First-principles data

crystal  system  theory  remark  ΔBE(O 1s) relative to the O mean in the defect-free film [eV]
amorphous InGaZnO4 with a low mass density of 4.75 g cm⁻³  O atom (neighbours Ga at 1.88 Å (which has 4 O), In at 2.12 Å (5 O), In at 2.20 Å (5 O), In at 2.51 Å (5 O); 2.2 Å from the defect) at an O vacancy holding one H (charge +1; as H on metal; the missing O was bonded to 2 In and 1 Ga; nearest metals Ga at 1.8 Å, In at 2.3 Å, In at 2.4 Å, Ga at 3.3 Å and Zn at 3.4 Å)  HSE06 ΔSCF on r²SCAN geometries  not checked against measurements; a learned potential made the glass; without the cell's charged background, about 0.2 eV higher per unit of positive charge  0.70